Calculated properties

[In(C₇H₃NO₄)(H₂O)₄]+ in aqueous media, pentagonal bipyramidal, singlet, ligand bound by 2 carboxyl O and 1 ring N; ligand, in any protonation state: dipicolinate
functional: B3LYP-D4/C-PCM with no outer waters
d(In–N_ring): 2.243 Å
length of the bond between In and the carboxyl O of the ligand: 2.263 Å
min. In–water bond length: 2.233 Å
d_max(In–OH2): 2.288 Å

aqueous [In(C2H3N3)(H2O)5]³⁺, octahedral, singlet, ligand bound by 1 ring N, protonated at ring N; ligand, in any protonation state: 1,2,3-triazole
functional: B3LYP-D4/C-PCM with no outer waters
d(In–N_ring): 2.198 Å
min. In–water bond length: 2.202 Å
d_max(In–OH2): 2.218 Å

[In(C₃H₄N₂)₂(H₂O)₄]³⁺ in aqueous solution, octahedral, singlet, ligand bound by 2 ring N, protonated at ring N ×2; ligand, in any protonation state: imidazole
functional: B3LYP-D4/C-PCM with no outer waters
d(In–N_ring): 2.165 Å
min. In–water bond length: 2.253 Å
d_max(In–OH2): 2.260 Å

aqueous [In(CHN4)(H2O)5]²⁺, octahedral, singlet, ligand bound by 1 ring N; ligand, in any protonation state: tetrazolate
functional: B3LYP-D4/C-PCM with no outer waters
d(In–N_ring): 2.168 Å
min. In–water bond length: 2.206 Å
d_max(In–OH2): 2.234 Å